According to BEEF-vdW on rev-vdW-DF2 geometries, an ordered monolayer of the phosphonic acid C12H27O3P (R-PO(OH)2 → RPO3H* + ½ H2, R = dodecyl) on bare RuAl(110) surface (3.19 molecules per nm², 2 per cell) (remark: not checked against measurements; r2SCAN+rVV10's magnetism here may be an artefact) has an energy of reaction per attached molecule starting from the unfunctionalised substrate and the gas (negative if downhill) of -2.36 eV and a WF of the uncoated surface of 4.91 eV. According to PBEsol on HSE06 geometries, Ni on Zr's site in monoclinic ZrO2 [P21/c] (charge -2, spin 1, about C1 symmetry, nucleus: Zr with 7 O at 1.97 to 2.33 Å, 3.8 Å from the atom with the most spin) (remark: hardly checked against measurements for such a metal; the isotropic part lacks core polarization) has a b(⁹¹Zr) (axial hf coupling, A∥ = a + 2b) of -0.71 MHz. At the r2SCAN+rVV10 level, the band of the symmetric W-Cl stretch of Cl bonded to Ir and W (one mode per cell) at the reacting site after the step WCl5 → WCl4* + Cl* on clean Ir(111) surface (1.0 nm² cell) (remark: such values missed their lab check in r2SCAN+rVV10; the product may have lower forms) shows a wave number (harmonic) of 303 cm^-1. According to r2SCAN+rVV10, initially bare α-Al2O3(1-102), after replacing 6.6 O per nm² by 2 F each (1.22 nm² cell) (remark: a rebuilt layer, which a real surface needn't reach) has a mean Bader charge before the modification, lifted surface Al bonded to 4 F of the added atoms of 2.58 e and a post-modification mean Bader charge, lifted surface Al bonded to 4 added F of 2.62 e. According to DFT (r2SCAN), S diffusion along the Σ19 (331)[1-10] symmetric tilt grain boundary in fcc Cu (remark: this method missed its lab check) has an energy of substitutional S relative to the lowest-energy S configuration there of 0.01 eV, an energy of substitutional S paired with an Cu-site vacancy, relative to the lowest-energy S state there of 0.40 eV and a ΔE_int for S (interstitial or interstitialcy, relative to the most stable S state there) of 0.00 eV. According to r2SCAN+rVV10 on rescaled r2SCAN geometries, interstitial Cl in Ti [P63/mmc] (most stable site, Cl next to 6 Ti, Cl taken from Cl2 gas) (remark: not checked against measurements) has a solution energy without ZPE correction of -0.84 eV and a solution energy including r2SCAN zero-point energy of -0.79 eV. According to r2SCAN+rVV10, wurtzite-type Zn₀.₆₇Mg₀.₃₃O substituted with sodium on 8.33% of the cation sites and compensating oxygen vacancies on 4.17% of the oxygen sites (stress-free, one quasi-random Zn28Mg16Na4O46 cell) (remark: not checked against measurements) has a cell parameter a of 3.271 Å and a unit-cell dimension along the c axis of 5.176 Å. According to HSE06 ΔSCF on r2SCAN+rVV10 geometries, a C atom (bonded to H, N and 2 C; one of 4 alike) of intact adsorbed bis(N,N'-diisopropylacetamidinato)magnesium on (101) surface of α-cristobalite SiO₂ with a single-silanol density of 4.9 nm⁻² (coverage 0.61 per nm²) (remark: its lab check passed, but had no case like this; at best metastable, as a reacted form is lower) has a C 1s binding energy (referenced to the vacuum level of the adsorbate-free surface, calibrated to one measured line) of 291.01 eV. At the PBEsol (partly with r2SCAN force constants) + T-matrix level, a Ga substitutional on C in 4H-silicon carbide [P6₃mc] (4H polytype, hexagonal (h) C site, neutral, 1 unpaired electron) (remark: not checked against measurements; leaves out scattering by the defect's spin or reorientation; rough, as its electronic state depends on the k-points; sensitive to a small gap between the defect's levels) shows a lowest phonon resonance frequency (sharp or broad resonance) in the scattering phase shifts of 4.0 THz. According to HISS, Cu on Sn's site in rutile SnO2 [P42/mnm] (net spin 2 μB at charge -1 and 1 μB at charge -2) (remark: such values missed their lab check) has a FWHM at 0 K of the luminescence from hole capture by a centre of charge -2 of 0.53 eV. According to r2SCAN+rVV10, the reaction Si-O + H2O → Si-OH + H-O of one molecule with one Si-O bond in amorphous TiSi2O6 (mean over 3 typical bonds) (remark: barely checked against measurements; a learned potential made the glass; probably about 0.2 eV too low, to judge by coupled cluster on molecules; the search is unsure in glasses with a metal; at some sites the attacked bond doesn't fully break; at some sites a higher saddle may lie on the way) has a transition state energy ETS (referenced to the free gas and pristine glass) of 1.06 eV. At the ωB97M-V/C-PCM//B3LYP-D4 level, the aqueous cleavage of the Si-O bond of Si(OSiH3)2(CH3)-OSiH3 (a cluster model of a low-k organosilicate) by HF with H3O⁺ (3 further explicit waters, etchant at 1 mol/L, its parts already together, associative path) (remark: this method missed its lab check) shows a reactant-complex free energy at 25 °C, referenced to the free reactants of 34.1 kJ mol⁻¹, a ΔG_TS1 vs. isolated reactants (Si–F bond making plus 2 H transfers, T = 25 °C) of 100.0 kJ mol⁻¹, a G(first intermediate, adduct) − G(separated reactants) at 25 °C of 99.6 kJ mol⁻¹, a free energy of intermediate 2 (an adduct) with respect to the isolated reactants at 25 °C of 65.1 kJ mol⁻¹ and a Gibbs free energy of the product complex relative to the separated reactants at 25 °C of 25.6 kJ mol⁻¹. According to rev-vdW-DF2, the reaction Ti(CH3)Cl3* → TiCl3* + CH3* on Si-terminated C54-TiSi2(111) precovered with 17.6 H per nm² (1.36 nm² cell) (remark: this method missed its lab check on clean surfaces' barriers; the layer has a lower arrangement that the search missed; the barrier may be far too high, as the path may not begin at the reactant's lowest pose; the surface itself rearranges; the layer rearranges into a higher form than its reference, and a lower one may exist; the search may have missed a lower arrangement of the layer; may include a further rebuilding of the surface; only an estimate, as no saddle converged) has an ETS − E(gas-phase reactant) of 0.02 eV and a TS energy shift, covered minus clean surface, gas-referenced of 0.97 eV. According to one-shot HSE06 on r2SCAN+rVV10 orbitals and geometries, a freestanding (011)-oriented HfO₂ thin film 8 cation layers thick, cut from the ferroelectric orthorhombic Pca2_1 phase (polar axis c, with 1 × (OH⁻ added on the positive face and H⁺ added on the negative face) per 37 Å² cell) (remark: not checked against measurements; the bare film is only metastable) has an adsorption energy ΔE_ads of H₂O on the bare slab, normalized per pair of surface charges added (negative if stabilizing) of -2.773 eV. At the DFT (r2SCAN) level, an O atom (of a hydroxyl; neighbours Zn at 2.07 Å (which has 5 O), Zn at 2.07 Å (5 O), Zn at 2.11 Å (4 O); H at 0.969 Å; 0.97 Å from the defect) at interstitial H (charge -1; as a hydroxyl; nearest metals Zn at 2.4 Å, Zn at 2.5 Å, Zn at 2.6 Å, Zn at 2.6 Å and Zn at 2.8 Å) in amorphous GaZnO_x (Ga/Zn = 1/5) (remark: not checked against measurements; a learned potential made the glass; it may ionize in a larger cell; metals trap two of the electrons, and in HSE06 such forms are almost never as stable as charge +1; includes a lasting rearrangement of the glass; without the cell's charged background, about 0.2 eV higher per unit of positive charge; with the core hole its sign may differ) shows an initial-state chemical shift of the O 1s binding energy from its mean in the defect-free film of 0.47 eV and an initial-state oxygen 1s core-electron binding energy minus that of the same atom without the defect of 0.92 eV. According to ωB97X-D3(BJ), the reactant complex of the gas-phase ligand exchange TaH3Cp2 + AlCl3 → TaH2Cp2Cl + AlHCl2 (singlet) has a distance between the Al and H atoms that become bonded in the reaction of 1.67 Å and a Mayer bond order (MBO) of the Al–H bond created during the reaction of 0.37.